Calculated properties

formula, space group, system, theory, remark, result
gas-phase FeF2(CO)4 fragmentation yielding FeF2(CO)3 and CO, -, -, r2SCAN-D4//ωB97X-D3(BJ), not checked against measurements; a ground state's spin is unsure, bond dissociation energy D_0 1.25 eV
"AlN:La (16.7 cat%), layered hexagonal structure with the layers fixed flat", -, "clamped to the wurtzite phase's (0001) plane at +1% biaxial strain, one quasi-random Al40La8N48 cell", GGA-PBEsol, not checked against measurements, cell length a 3.283 angstrom; c-axis length 4.932 angstrom
gaseous WF2⁻, -, "quartet, anion of: tungsten difluoride", ωB97X-D3(BJ), a ground state's spin is unsure, Hirshfeld charge on W -0.30 e; q_Hirshfeld per F atom -0.35 e; W Hirshfeld spin population 2.87; Hirshfeld spin population on each F atom 0.07
CuAl2, "I4/mcm, No. 140", "N at an interstitial site, under 1 bar of N2, if no compound forms", r2SCAN+rVV10 on rescaled r2SCAN geometries, "not checked against measurements; beyond the dilute limit, so only a formal value", log10 of the equilibrium concentration of dissolved N in atoms per host atom at 100 °C 15.9; log10 of the equilibrium concentration of dissolved N in atoms per host atom at 400 °C 6.6; log10 of the equilibrium concentration of dissolved N in atoms per host atom at 800 °C 2.3
LaAl4, "I4/mmm, No. 139", r2SCAN structure, LAK + Boltzmann transport with a constant mean free path, the same calculation in r2SCAN missed its lab check, "low-field ordinary Hall constant at 295 K for a field applied along the a direction (positive if hole-like) 2.13 ×10⁻¹⁰ m³/C; ordinary Hall coefficient R_0 in the low-field limit (T = 295 K, H ∥ c, negative for electrons) 4.52 ×10⁻¹⁰ m³/C; direction-averaged ordinary low-field Hall coefficient R_H at 295 K (negative for electrons) 2.93 ×10⁻¹⁰ m³/C"
Si, -, "Mg at an interstitial site, in its lowest form at each charge", DD-r2SCAN, -, "relaxation volume at charge +2, Fermi level at the top of the valence band 13.8 Å^3; charge-state +2 relaxation volume, Fermi level pinned to the conduction band edge 8.4 Å^3; strain derivative of the defect formation energy, dE_f/dε, for biaxial tension in the (001) plane, q = +2, E_F at the VBM -108 meV/%; slope of defect formation energy vs. tensile strain, uniaxial stress along [110], charge +2, Fermi level at the valence band edge -51 meV/%"
"methyl-terminated amorphous SiO2 with residual OH (2.8 Si-CH3 and 1.4 OH per nm²), a model of SiOCH", -, "reaction O-H* + SiPh(OMe)3 → O-SiPh(OMe)2* + MeOH (SiPh(OMe)3 = trimethoxy(phenyl)silane), 1.45 nm² cell, gas at 10 Pa", transition-state theory on r2SCAN+rVV10, not checked against measurements; one patch of a glass that a learned potential made; the slab may have a lower form, −k_B d ln k_des/d(1/T) of the gaseous product at 250 °C 0.33 eV; log10 of the pre-exponential of the product desorption step in s⁻¹ at 250 °C 15.4; log10 of the first-order rate constant for desorption of the gaseous product in s⁻¹ at 250 °C 12.2
a-TiO2 with an OH site density of 4.1 sites/nm², -, "reaction O-H* + Hf(NMe2)4 → O-Hf(NMe2)3* + HNMe2 (Hf(NMe2)4 = tetrakis(dimethylamido)hafnium) at a full inhibitor layer of trimethoxy(propyl)silane (bound by Si(nPr)(OMe)3 + H* → SiC5H13O2* + CH4O; 2.0 per nm²), 1.46 nm² cell, gas at 10 Pa", transition-state theory on r2SCAN+rVV10, "not checked against measurements; from a constrained structure, not a true saddle; one patch of a glass that a learned potential made; other bonds change too; the top may be a constrained point on the way into the layer; with estimated vibrations", "log10 of the net rate per site in s⁻¹ at 150 °C, for this reaction in the absence of competing ones -4.9; log10 of the net rate per site in s⁻¹ at 250 °C, for this reaction in the absence of competing ones -5.1; log10 of the net rate per site in s⁻¹ at 350 °C, for this reaction in the absence of competing ones -5.2"
cyclo-CH2CH2CHCHCH2CHCHCH_ads at the Cu(111) surface, -, -, rev-vdW-DF2, -, "d_min(C–Cu), adsorbate C to surface Cu 2.11 angstrom; longest C-C bond length in the adsorbate 1.54 angstrom"
the gas-phase reaction SiCl3(OPh) → SiCl3 + OPh, -, -, a collision-limit estimate on r2SCAN-D4//PBE0-D3(BJ), not checked against measurements, log10 of an upper bound on the high-pressure rate constant in s⁻¹ at 200 °C -21.8; log10 of an upper bound on the high-pressure rate constant in s⁻¹ at 300 °C -14.5; log10 of an upper bound on the high-pressure rate constant in s⁻¹ at 400 °C -9.4
clean TiN (100) facet, -, "reaction MoCl5 → MoCl4* + Cl* at a full inhibitor layer of methanethiol (bound by MeSH → CH3S* + ½ H2; 6.2 per nm²), less one molecule per cell,, 1.78 nm² cell", optB88-vdW//r2SCAN+rVV10, not checked against measurements; other bonds change too, energy of the adsorbed products relative to the separated reactants -2.13 eV
hydroxylated wurtzite ZnO(0001) with a bridging OH density of 5.6 × 10¹⁴ cm⁻², -, "O atom (in C2H6GaO; bonded to H and Ga, and to Zn of the surface) of the adsorbed product of the step O-GaEt2* + H2O → O-GaEt(OH)* + C2H6 (earlier: GaEt3 binds at O-H and loses Et as C2H6), coverage 0.92 per nm²", r2SCAN ΔSCF on r2SCAN+rVV10 geometries, "its lab check passed, but had no case like this; the slab has an unscreened polarization field; the product may have lower forms", ΔBE_final(O 1s) vs. substrate peak 1.19 eV
N substituting for O at the 180° domain wall on (100) in tetragonal PbTiO3, -, "with a and b clamped to SrTiO3, charge -1, defect at (0, 0.5, 0.5) of the non-polar parent's cell, one defect per 65 Å² of wall, wall moving held flat", PBEsol on r2SCAN+rVV10 geometries, "not checked against measurements; uncorrected for its images' field, which can attract the wall", "barrier to the wall stepping through the defect in the more favourable direction 0.274 eV; E_b (wall step through the defect, harder direction) 0.305 eV; maximum cumulative energy rise as the domain wall passes the defect, easier direction 0.357 eV; highest overall energy barrier for domain-wall motion past the defect in the harder direction 0.357 eV"
baddeleyite (ZrO2), -, "pair made of a C-for-O substitution and H at an interstitial site, charge +1, at a 3-fold site of O, C1 symmetry, local vibrational mode: the 2nd highest of 3, a bend or wag of H across its bond to C", RPBE at r2SCAN's lattice, -, harmonic vibrational frequency 1332 cm^-1
interstitial-type O defect near the boundary of non-crystalline Al2O3 on non-crystalline InGa3Zn2O8, -, "1.6 Å into the amorphous InGa3Zn2O8 from interface 2, bonded to 1 O at charge +2, bonded to 2 Ga + 1 Zn at charge -2", HISS, one site in one model; includes a wider rearrangement of the stack; not converged with the cell's size; the same calculation in HSE06 missed its lab check, "E_t − E_v (+2/+1), a-InGa3Zn2O8 1.68 eV"
interstitial H in amorphous In-Ga-Zn oxide (In:Ga:Zn = 2:1:2), -, -, DD-PBE0, "a learned potential made the glass; not checked against measurements; some of its traps are shallow in r2SCAN, and may ionise in a larger cell", site-to-site standard deviation of the energy difference between the OH configuration with two adjacent trapped electrons and the hydride configuration (q = -1) 0.34 eV